Simulation summary

* ordered ZrTa₀.₅Nb₀.₅N₂ in Pmm2: PET-OMAD-S (machine-learned potential) ΔE_f -1.65 eV per atom
* PdNi in R-3m, (11-20) surface, 8.1 Å film: PET-OMat-S (machine-learned potential) surface energy per unit area 1.74 J/m^2
* bcc Fe: PBE a 2.843 angstrom [lab value: a = 2.87 Å (α)]
* GaIn₂N₃(1 0 0) surface in I4̄m2, slab thickness = 6.9 Å: PBE ⟨d_NN⟩ 2.037 angstrom, height difference between the highest and lowest nuclei in the film 5.473 angstrom, smallest interatomic separation 1.924 angstrom